DFT results

| Crystal | Symmetry | Functional | Result |
|---|---|---|---|
| Fe3K4Cl12 | I4/mmm | r2SCAN+U+rVV10 | ΔHf -1.59 eV/atom |
| Tl2GeBr6 | P-3m1 | rev-vdW-DF2 | volumetric mass density 5.76 g/cm³; E_hull (compound itself excluded from the hull) 57 meV per atom |
| CrTiP | P-62m | r2SCAN meta-GGA | maximum atomic magnetic moment μ_max 0.46 μ_B; saturation magnetisation μ_0M_s 0.09 T; absolute value of the spin polarization at EF 59 %; E(lowest non-FM order) − E(FM) 5 meV per magnetic atom |
| CoPS (cobalt phosphosulfide) | Pmn21 | GGA-PBE | mean atomic volume 13.6 Å³/atom |